C12H8AgN5O3 (space group C2), at 4.5 GPa by SOGGA11 -> me* 2.24 mₑ
C6H14N2O10 (space group P-1) by PBEsol -> me* 4.87 mₑ
CH7N7O4 (space group Pc) by EV93 (remark: doubtful) -> me* 7.28 mₑ
Al4CO4 (space group Cmc21), +2% biaxial strain in the (001) plane, other dimensions held by HSE06 -> me* 0.38 mₑ
C6H6N2O4S (space group Cc), at 4.5 GPa by r²SCAN+D3(BJ) (remark: doubtful) -> me* 4.09 mₑ
Al2InP3 (space group C2/m), at 0.5 GPa by LDA (remark: doubtful) -> me* 0.23 mₑ
Ag3CuS8Si2Zn2 (space group P1) by PBEsol -> me* 0.20 mₑ
C3H12AlN (space group R3m) by HISS -> me* 1.60 mₑ
AlAs3Ga4P2 (space group Imm2), -1.2% biaxial strain in the (010) plane by r2SCAN -> me* 0.21 mₑ
AsHSr (space group R3m), -0.75% biaxial strain in the (0001) plane by HSE06 -> me* 0.36 mₑ
Sn5SrTe6 (space group C2/m) by PBEsol (remark: doubtful: the gap is so narrow that the bands may be inverted) -> me* 0.10 mₑ
urea phase I (CH4N2O), at 2 GPa by r²SCAN+D3(BJ) -> me* 0.76 mₑ
rhombohedral AlBiO3 (space group R3c), -1.2% uniaxial strain along [11-20] by MS2 -> me* 0.35 mₑ
C2H4P4 (space group Cc) by HSE06+D3(BJ) -> me* 0.86 mₑ
Mo4Se3Te5 (space group Cm) by rev-vdW-DF2 -> me* 0.57 mₑ
LaO6OsSb (space group P312) by vdW-DF-cx (remark: doubtful: the gap is so narrow that the bands may be inverted) -> me* 1.12 mₑ
Cl2Sr2Te (space group P-3m1) by r²SCAN+D3(BJ) -> me* 0.53 mₑ
AuCClSe (space group Cmcm), -0.5% biaxial strain in the (010) plane by rVV10 (remark: doubtful) -> me* 0.91 mₑ
NiCO3 (space group R-3c) by LDA+U (remark: not the ground state) -> me* 2.50 mₑ
Ag4Y3SbO4S4 (space group I4mm) by PBEsol -> me* 0.48 mₑ
vacancy-ordered double perovskite Cl6Cs2Pt (space group Fm-3m), +1.6% uniaxial strain along [110], other dimensions held by GLLB-SC (remark: doubtful) -> me* 1.04 mₑ
Mg7PbS6Se2 (space group P3m1) by HSE06 -> me* 1.17 mₑ
C7H4Br2Se (space group P21/m) by HSE06+D3(BJ) -> me* 1.28 mₑ
C10H4N2S2 (space group P21/c), +1% biaxial strain in the (010) plane by r²SCAN+rVV10 -> me* 2.36 mₑ